Simulation summary

Compound	System	Method	Remark	Result
vacuum-separated HfO2 (001) slab containing 6 cation planes and constructed from the tetragonal structure (space group P42/nmc)	both surfaces with 1 × (2 F in place of one O) per 25 Å² cell each, indexed to a 3.6 Å × 3.6 Å × 5.2 Å cell	HSE06 on r2SCAN+rVV10 geometries	not checked against measurements; the film left that phase as it relaxed, and what it became depends on the search	excess energy per surface area (mean of both faces, relative to the crystal and free HF and H2O at 0 K) -0.490 J/m²; energy relative to the bulk monoclinic (P21/c) phase and free HF and H2O at 0 K 25.2 meV per cation
interstitial N at the coincidence interface of C54 TiSi2(001) with N-terminated wurtzite AlN(000-1)	one solute atom per 0.79 nm², matched at 4:9 surface cells, rotated by 0.1°, AlN strained by 2.5% and 1.9%, with a the shortest axis and c the longest	RPBE	the same calculation in r2SCAN missed its lab check; an idealized interface, with no sites tried inside the AlN; on the faces it's nearly two separate defects; the fracture surfaces are metastable; may depend strongly on the coverage; the conductor would break within itself first; includes a transfer of charge that parted faces wouldn't have	Rice-Wang change in the work of separation per solute atom (negative if embrittling) (solute on the AlN fracture surface) 0.22 eV